Computed values

compound & case & functional & remark & standard Gibbs energy change at 25 °C [kJ/mol] \\
\hline
aqueous conversion of [Al(C2H3O2)(OH)(H2O)4]⁺ (octahedral, singlet, ligand bound by 1 carboxyl O) to [Al(C2H3O2)(OH)(H2O)3]⁺ (octahedral, singlet, ligand bound by 2 carboxyl O) & balanced by liquid water; ligand, in any protonation state: acetate & LC-ωPBE-D3(BJ)/SMD//B3LYP-D4 with no outer waters & not checked against measurements & -0.1 \\